Computed values

The band of the scissor of NH2 bonded to Si (5 modes per cell) at the reacting site before the step N-H* + Hf(NEtMe)4 → N-Hf(NEtMe)3* + HNEtMe on β-Si3N4(0001) with 6.0 NH2/nm² and 6.0 NH/nm² (cell area 1.5 nm²) was studied in DFT (PBEsol) (remark: such values missed their lab check in r2SCAN+rVV10), where its intensity-weighted average harmonic wavenumber equals 1444 cm^-1.